Computed values

Q: What does r2SCAN+rVV10 give for wurtzite AlN with 33.3% Lu on the cation sublattice ((0001) film, biaxial strain ε = 0%, one quasi-random cation arrangement in an Al32Lu16N48 cell)?
A: The Al effective coordination number is 3.9, the mean bond length of aluminum atoms is 1.917 Å, the Lu effective coordination number is 4.0, the mean bond length of lutetium atoms is 2.166 Å, the N effective coordination number is 3.6 and the mean bond length of nitrogen atoms is 1.962 Å.

Q: What does hybrid DFT (HSE06) give for D019 Mg3Sn (cell and coordinates from the r²SCAN meta-GGA)?
A: The a-axis ρ₀λ figure of merit in the constant-mean-free-path approximation is 12.4 ×10⁻¹⁶ Ω m², the (ρ₀λ)_c, constant mean free path is 9.75 ×10⁻¹⁶ Ω m² and the product of bulk resistivity and electron mean free path ρ0λ (constant λ, conductivity averaged over directions) is 11.3 ×10⁻¹⁶ Ω m².

Task: estimate the DFT (r2SCAN) result for an O atom (bonded to 2 In and 2 Zn at 1.98 to 2.21 Å) in amorphous In-Ga-Zn oxide (In:Ga:Zn = 1:1:2) (defect-free, quenched sample 3) (remark: such values missed their lab check; a learned potential made the glass).
Answer: ¹⁷O quadrupolar coupling constant C_Q 2.30 MHz and asymmetry parameter η of the electric field gradient tensor 0.83

Q: What does DLPNO-CCSD(T)/CBS//B3LYP-D4 plus ωB97M-V/SMD solvation give for F⁻-induced Ge–Si bond scission in the SiGe model cluster GeH2(SiH3)-SiH3 in water (microsolvated by 3 additional H2O, c(etchant) = 1 mol/L, direct path without an adduct) (remark: this method missed its lab check; ωB97M-V's barriers for Ge and SiGe are far above those from measured etch rates)?
A: The Gibbs free energy of activation ΔG‡ at 25 °C for the greatest climb from the reactants or any previously reached minimum is 187.1 kJ/mol and the log10 of the per-bond transition state theory rate in s⁻¹ at 25 °C in 1 M etchant is -20.0.